First-principles data

Formula, System, Method, Remark, Rhodium 3d5/2 electron binding energy below the Fermi level after calibration against a single experimental peak [eV], XPS chemical shift of Rh 3d5/2 from the substrate component [eV], Initial-state contribution to the Rh 3d5/2 core-level shift relative to the substrate peak [eV], Final-state contribution to the Rh 3d5/2 core-level shift relative to the substrate peak [eV]
clean Rh(111), "surface Rh atom (bonded to 9 Rh, and to C of the adsorbate; level with the adsorbate-free surface's top heavy atom; one of 3 alike) beside reacted ZnMe2 (split into CH3Zn (on Rh) and CH3 (on Rh)), adsorption density 1.01 nm⁻²", r2SCAN ΔSCF on r2SCAN+rVV10 geometries, "its lab check passed, but had no case like this; other products may be lower", 306.96, -0.26, -0.32, 0.06